DFT results

the aqueous cleavage of the Si-O bond of Si(OH)2F-OSi(OH)3 (a cluster model of SiO2) by OH⁻, 6 further explicit waters, etchant at 1 mol/L, associative path
functional: ωB97M-V/SMD//B3LYP-D4
remark: this method missed its lab check
reactant-complex free energy at 25 °C, referenced to the free reactants: -41.0 kJ mol⁻¹
relative Gibbs energy of TS1 (Si-O bond forming and H transfer, 25 °C, separated reactants taken as zero): -16.1 kJ mol⁻¹
G(adduct intermediate) − G(separated reactants) at 25 °C: -44.8 kJ mol⁻¹
ΔG_TS2 relative to the free reactants (Si-O breaking, T = 25 °C): -1.2 kJ mol⁻¹
ΔG(separated reactants → product complex) at 25 °C: -33.8 kJ mol⁻¹

amorphous In-Ga-Zn-O (In:Ga:Zn = 10:1:1), In atom (bonded to 5 O; 3.81 Å from the defect) at an O vacancy (charge +2; the missing O was bonded to 3 In; nearest metals In at 1.9 Å, In at 2.2 Å, In at 2.6 Å, In at 3.5 Å and In at 3.7 Å)
functional: r²SCAN
remark: such values missed their lab check, which had only other elements; a learned potential made the glass; the structure isn't a minimum in HSE06; includes a lasting rearrangement of the glass; the sign means little, as η is near 1
¹¹⁵In nuclear quadrupole coupling constant (C_Q): -203 MHz
asymmetry η_Q of the quadrupole coupling tensor: 0.95

O vacancy with 2 added H atoms near the amorphous Al2O3/amorphous InGa3Zn2O8 interface, 4.9 Å into the amorphous InGa3Zn2O8 from interface 1
functional: r²SCAN
remark: one site in one model; a lower structure may be missing; the passivant doesn't stay bonded at the defect; a nearby site is lower; a lower state of another sort isn't counted; includes a wider rearrangement of the stack; an unsure charge correction; not checked against measurements
binding energy against dissociation into 2 free H atoms (positive = bound), at E_F = E_V of amorphous InGa3Zn2O8: 9.10 eV
E_bind(2 H) referenced to free atoms, positive for binding, at E_F = midgap of a-InGa3Zn2O8: 7.39 eV
binding energy of 2 H relative to free atoms (positive = bound), with the Fermi level at the conduction band minimum of amorphous InGa3Zn2O8: 5.68 eV

the aqueous oxidation of the Si-Si bond of Si(SiH3)(OH)2-SiH3 (a cluster model of silicon) by H2O2 with HCl, 3 further explicit waters, etchant at 1 mol/L, its parts already together, multistep oxidation
functional: ωB97M-V/SMD//B3LYP-D4
remark: this method missed its lab check
ΔG‡(25 °C, largest rise from reactants or any earlier minimum): 89.1 kJ mol⁻¹
log10 of the Eyring rate constant per bond (s⁻¹) at 25 °C and 1 M preassociated etchant: -2.8

gas-phase dissociation AlMe(hfac)⁻ → Al(hfac)⁻ + CH3, hfac: hexafluoroacetylacetonato
functional: ωB97M-V//ωB97X-D3(BJ)
remark: not checked against measurements; a ground state's spin is unsure
E_diss at 0 K: 2.21 eV

wz-Al0.83Sc0.17N with a cation-site La concentration of 2.08%, stress-free, one quasi-random Al39Sc8LaN48 cell
functional: HSE06
longitudinal bulk acoustic wave velocity along the c axis, open circuit: 9.58 km/s

the gas-phase dissociative electron attachment e⁻ + GaOF → GaF + O⁻
functional: CCSD(T)//ωB97X-D3(BJ)
remark: not checked against measurements
thermodynamic threshold (T = 0 K): 1.50 eV

molybdenite (molybdenum disulphide) in P6_3/mmc, no. 194, gadolinium at the molybdenum position, with the pure elements as reservoirs
functional: HSE06
remark: a hybrid suits this metal reservoir poorly; the guest's 4f shell is frozen; not checked against measurements
defect formation energy ΔH_D,q (q = -2, E_F = E_V): 2.36 eV